DFT results

formula	case	theory	remark	A$_{iso}$(⁸⁹Y) [MHz]	A$_{dip}$(⁸⁹Y) (A∥ = A$_{iso}$ + 2A_dip) [MHz]
cubic Y$_2$O$_3$	substitutional Ca on the Y site complexed with substitutional Si on the Y site, charge -1, spin 1/2, on the Y site with 6 O at a mean 2.28 Å and the Y site with 6 O at a mean 2.28 Å, about C1 symmetry, nucleus: Y with 6 O at 2.22 to 2.68 Å, 3.89 Å from the atom with the most spin	PBEsol on HSE06 geometries	hardly checked against measurements for such a metal; this charge is never the stable one; the orbital term is left out, and may be large; the isotropic part lacks core polarization	-61.7	-4.46